Sr4Pd2Au (R-3m, No. 166) / r2SCAN / density 5.959 g/cm^3 / nearest-neighbor distance averaged over all atoms 3.249 Å / a 5.304 Å / c-axis length 26.09 Å / mean radius of the first coordination shell around the strontium site 3.252 Å
Ge2H12B2N2 (P21/c, No. 14) / LDA (remark: doubtful) / directionally averaged hole effective mass (harmonic mean) 2.159 m₀
Ti3Co2PdSi3 (Amm2, No. 38) / PBEsol (remark: doubtful: two programs disagree under PBEsol) / imaginary part of the refractive index at 589 nm 3.246
URhSn5 (P4/mmm, No. 123) / LDA / magnetization M 0.31 μB/atom
Rh2Zn3Pt3 (C222) / HSE06 (remark: doubtful: it includes the strain energy of another functional's geometry) / ΔEf -0.39 eV atom⁻¹
C6H14N2O10 (P-1, No. 2) / HSE06+D3(BJ) / computed Eg^dir 4.585 eV / directionally averaged hole effective mass (harmonic mean) 2.832 m₀
Xe (P63/mmc) / HSE06+BSE / binding energy of the lowest Q = 0 exciton 1.534 eV / EX (lowest bright state) 5.849 eV / refractive index n at 589 nm with electron-hole interaction 1.596; vs measured: Xe (solid, Fm-3m): exciton binding energy = 1 eV (single crystal, n=1 Frenkel exciton), refractive index = 1.49 (at 488 nm, 60 K)
Sc2Ti2BiSb (I4mm) / PET-MAD-S 1.6 (machine-learned potential) / VRH shear modulus G 33.67 GPa / VRH Young's modulus 87.31 GPa / C11 91.76 GPa / C12 54.33 GPa / C13 55.19 GPa / C33 144.2 GPa
In2GaAlSb4 (Amm2) / vdW-DF-C09 / atomic volume 32.2 Å^3/atom
Mo3Co4Sn2 (P-3m1, No. 164), +3.38% shear strain between [1-100] and [0001] / HSE06 / magnetization M 0.85 μB/atom
Co3PdNi4 (Pmm2, No. 25) / EAM (force field) / atomic volume 11.6 Å^3/atom
ordered Ba0.25Ca0.75O (Cmmm, No. 65) / PBEsol / bulk elastic modulus 101 GPa